Computed values

According to HISS, an oxygen vacancy in zircon-type hafnium(IV) silicate (net spin 1 μB at charge +1 and 0 μB at charge 0) (remark: one charge is never the lowest (negative U)) has a ΔQ (+1/0) of 3.32 amu^½ Å and a maximum ionic displacement between the +1 and 0 charge states of 0.25 Å. According to ωB97M-V//ωB97X-D3(BJ), gaseous MoO(NEtMe) (name: (ethylmethylamido)oxomolybdenum) (remark: not checked against measurements) has an adiabatic electron affinity (AEA) of 0.84 eV. At the hybrid DFT (HSE06) level, a gallium vacancy in monoclinic gallium sesquioxide (on the Ga site with 4 O neighbours at a mean 1.84 Å, net spin 2 μB at charge -1 and 1 μB at charge -2, in a metastable form at charge -2) (remark: one charge is never the lowest (negative U); such energies were too low in their lab check) shows a vertical photoluminescence energy for electron capture at charge -1 of 0.75 eV and an E_opt (vertical), electron photoionization to the conduction band from charge -2 of 3.24 eV. At the r2SCAN+rVV10 level, K on Sn's site in alpha-SnO [P4/nmm] shows a potassium Bader net charge at a total defect charge of -1 of 0.78 e.